Calculated properties

Within PBEsol, Li on C's site in 4H-SiC (P63mc) (4H polytype, quasi-cubic (k) C site, charge +1, Li relaxed off the site, like an interstitial beside a vacancy) (remark: from a small supercell, whose images affect the defect strongly; sensitive to a small gap between the defect's levels) is found to have a Li–C bond-stretching force constant (closest C atom among the neighbours of Li and of its original site) of 5.2 eV/Å², a k_stretch(Li–C) for the 2nd–3rd nearest C neighbouring Li or its starting site of 4.4 eV/Å², a Li–Si stretching force constant for the 2 nearest Si atoms among the neighbors of Li and of its initial site of 5.6 eV/Å², a stretching constant k(Li–Si) for the 3rd–4th nearest Si among atoms neighboring Li or its starting site of 3.9 eV/Å², a Li–Si bond-stretching force constant (5th closest Si atom among the neighbours of Li and of its original site) of 3.4 eV/Å² and a Li–Si bond-stretching force constant (6th closest Si atom among the neighbours of Li and of its original site) of 3.8 eV/Å².